rhombohedral NaPO3 (sodium metaphosphate) in R-3c, under biaxial strain of -3% in the (0001) plane | SevenNet-0 (machine-learned potential) | E_strain: 5.642 meV per atom | mean in-plane stress (negative in compression): -2.123 GPa
cubic Co7Zn6Ge2 in Fd-3m | PBE | net magnetic moment μ: 0.03 μ_B/atom
1T-hafnium(IV) sulfide, [1-100]–[11-20] shear strain: +3.38% | PBE+D3(BJ) | average nearest-neighbor distance ⟨d_NN⟩: 2.522 Å | shortest center-to-vertex distance in the Hf coordination polyhedron: 2.522 Å | distance from Hf to its farthest first-shell neighbor: 2.550 Å
Ta4WN5 in P-6m2, +2% uniaxial strain along [0001], other dimensions held | PET-OMat-S (machine-learned potential) | E_strain: 8.855 meV per atom | longitudinal stress in uniaxial tension (+) or compression (−): 12.70 GPa